{"formula": "initially bare Mo(110), then modified (added H: 1.2 per nm²)", "case": "recoil ejection of H from the surface, kick along the outward normal to the H atom, which has 3 H-Mo bonds to the surface and is outermost, 0.84 nm² cell at 0 K, one trajectory after a recoil of 3.258 eV", "xc": "r²SCAN molecular dynamics", "maximum force opposing ejection of the H atom [eV/Å]": 1.93, "upward displacement of the H atom at maximum force [angstrom]": 0.98, "off-normal flight angle at the point of H escape [°]": 17, "tangential kinetic energy of the hydrogen atom as it breaks free of the surface [eV]": 0.02, "substrate kinetic energy as the hydrogen atom escapes from the surface [eV]": 0.01, "maximum displacement magnitude among slab atoms when the H recoil has just cleared the surface [angstrom]": 0.01}
{"formula": "H-passivated Si0.5Ge0.5(100)-2×1 (one H on every dimer atom) after an uptake of 1.6 HCl/nm²", "case": "recoil ejection of H from the surface, 3.315 eV primary knock-on atom H, 0.49 Å deeper than the outermost atom, 1 H–Ge bond to the slab, directed along the normal toward vacuum, 1.22 nm² cell, 0 K, one simulation", "xc": "r²SCAN molecular dynamics", "maximum force opposing ejection of the H atom [eV/Å]": 2.70, "upward displacement of the H atom at maximum force [angstrom]": 0.53, "off-normal flight angle at the point of H escape [°]": 24, "tangential kinetic energy of the hydrogen atom as it breaks free of the surface [eV]": 0.04, "substrate kinetic energy as the hydrogen atom escapes from the surface [eV]": 0.02, "maximum displacement magnitude among slab atoms when the H recoil has just cleared the surface [angstrom]": 0.03}
{"formula": "bare p(2×2) buckled-dimer (100) surface of silicon modified by adding 6.8 HBr per square nanometer", "case": "recoil ejection of H from the surface, 4.032 eV primary knock-on atom H, 1.61 Å deeper than the outermost atom, 1 H–Si bond to the slab, directed along the normal toward vacuum, 1.18 nm² cell, 0 K, one simulation", "xc": "r²SCAN molecular dynamics", "maximum force opposing ejection of the H atom [eV/Å]": 2.96, "upward displacement of the H atom at maximum force [angstrom]": 1.60, "off-normal flight angle at the point of H escape [°]": 10, "tangential kinetic energy of the hydrogen atom as it breaks free of the surface [eV]": 0.01, "substrate kinetic energy as the hydrogen atom escapes from the surface [eV]": 0.10, "maximum displacement magnitude among slab atoms when the H recoil has just cleared the surface [angstrom]": 0.19}